Ca₂AsH in Cmcm, #63, neutral As vacancy, relative to the pure elements, supercell of 32 atoms | HSE06 (remark: doubtful: it includes the strain energy of another functional's geometry) | formation energy 4.3 eV
PbSnTe₂ (112̄0) in R3̄m, #166, 4.5 Å thin film | HSE06 | calculated smallest direct gap 1.489 eV
La₃NiIn₅ in P31m, #157, neutral In vacancy (9-fold site), 27-atom simulation cell | HISS | density of states within about 0.4 eV of the Fermi level 0.362 states/eV per atom
Zn2SnGeAs4 in I-4 | SOGGA11 | hole mass (harmonic mean over directions) 0.067 m_e | shear modulus (Hill average) 27.72 GPa | Young's modulus (Hill average) 72.90 GPa | highest zone-centre vibration of the computed cell 264.3 cm⁻¹ | energy of mixing from ZnSnAs2 and ZnGeAs2 in the I-42d structure 4.683 meV/atom | Poisson's ratio (Hill average) 0.315
Cu₂AlTeSe₂ (110) in Cmc2₁, #36, 11.9 Å thin film | HSE06 | density of states within about 0.2 eV of the Fermi level 0.420 states/eV per atom
C15 YbIr₂ | HSE06 | density of states within about 0.4 eV of the Fermi level 0.516 states/eV per atom
CrTi₂ZrN₄ (112̄0) in R3m, #160, 6.1 Å thin film | PBEsol | density of states within about 0.2 eV of the Fermi level 0.522 states/eV per atom | spin polarisation near the Fermi level 8.73 %
Ru₅Rh₄Pt in Pm, #6, neutral Ru vacancy (site 3 of 5), 40-atom simulation cell | PBEsol | density of states within about 0.4 eV of the Fermi level 1.167 states/eV per atom
PtAu3 in Pmm2, Zn substituting for Pt, 1 in 8 | r2SCAN+rVV10 | density of states within about 0.4 eV of the Fermi level 0.359 states/eV per atom
zinc telluride (100) in P4₂/mnm, #136, 14.8 Å thin film | LDA | ionization energy 5.5 eV; vs expt.: ZnTe (F-43m): ionisation energy = 5.79 eV
NaBi2NbO6 in P21/c, (010) surface, 12.1 Å film | MACE-MPA-0 (machine-learned potential) | surface energy 0.5 J/m²
PtPdCu₂, (110)-oriented film, around 8 angstroms thick, outermost copper swapped out for silver | HSE06 | density of states within about 0.2 eV of the Fermi level 0.543 states/eV per atom
β-Ti₃Au, substitutional Ta impurity at the Au site, 1/8 substitution | HSE06 | density of states within about 0.4 eV of the Fermi level 0.769 states/eV per atom
Ba₅Ga in P4/mmm, #123 | GAM | density of states within about 0.2 eV of the Fermi level 1.461 states/eV per atom
CoPd₃Se₆ in R3̄, #148 | PBEsol | elastic constant C33 77.55 GPa | elastic constant C44 24.98 GPa | Poisson's ratio (Hill average) 0.328 | longitudinal speed of sound in a polycrystal 3.744 km/s | transverse speed of sound in a polycrystal 1.896 km/s | elastic Debye temperature 238.3 K
Cu₇BiO₁₂ in Im3̄, #204, neutral antisite Bi on the Cu sublattice (6-fold site), 40-atom simulation cell | HSE06 | density of states within about 0.4 eV of the Fermi level 0.220 states/eV per atom
Ni4Al in C2/m, Sn substituting for Al, 1 in 6 | r2SCAN+rVV10 | density of states within about 0.4 eV of the Fermi level 1.258 states/eV per atom
Sc₅Ge₃ in P6₃/mcm, #193, substitutional Sb impurity at the Sc site (8-fold site), 1/20 substitution | r²SCAN | density of states within about 0.4 eV of the Fermi level 0.591 states/eV per atom
ZrBr2 in R-3, (10-11) surface, 14.5 Å film | HSEsol+SOC | electron affinity 4.3 eV
Ti₃Nb₃Ge₄ in C2, #5, substitutional Ga impurity at the Ge site (site 2 of 3), 1/12 substitution | HSE06 | substitution energy 0.4 eV
Ag₅Cu₃ in Cm, #8, neutral Cu vacancy (next to 8 Ag and 4 Cu), 32-atom simulation cell | r²SCAN | density of states within about 0.4 eV of the Fermi level 0.273 states/eV per atom
Tl₂Cu₂GeTe₄ (110) in Fmm2, #42, 16.5 Å thin film | HISS | ionization energy 5.7 eV
MoZr₃O₈ in C222, #21 | r²SCAN | magnetic moment 0.2 μB per atom
Ti₂Pt₂Cu₂InAl in P4̄m2, #115, neutral antisite Ti on the Al sublattice, relative to the pure elements, supercell of 32 atoms | LDA (remark: doubtful: it includes the strain energy of another functional's geometry) | formation energy 0.9 eV
AlB₇Sb₈ in Imm2, #44 | HSEsol | electron effective mass 0.23 electron masses
ZrRhAl₅ in P4/mmm, #123, substitutional Zn impurity at the Al site (12-fold site), x_Zn = 10% | PBEsol+DMFT | largest lasting moment of a d shell in the paramagnet 0.017 μB | largest instantaneous moment of a d shell 1.078 μB
NaMg₂AlSe₄ (100) in I4̄2m, #121, 9.4 Å thin film | PET-MAD-S 1.6 (machine-learned potential) | surface energy 0.7 J/m²
Ca₄Ag₄BiSb₃ in Pm, #6 | PBEsol0 | calculated band gap 0.9 eV
Pd₆Ge₂Sb (101̄0) in P6̄2m, #189, 18.5 Å thin film | MS0 | density of states within about 0.2 eV of the Fermi level 0.216 states/eV per atom
NbFeB4 in P6/mmm, Cr substituting for Fe, 1 in 4 | LDA (remark: doubtful: it includes the strain energy of another functional's geometry) | substitution energy -0.1 eV
CaLa₂ZrO₆ (101̄0) in R3̄, #148, 6.9 Å thin film | r²SCAN | calculated smallest direct gap 3.797 eV
Pt₇Au₂ (0001) in P3̄1m, #162, 13.7 Å thin film | HSE06 | work function 5.9 eV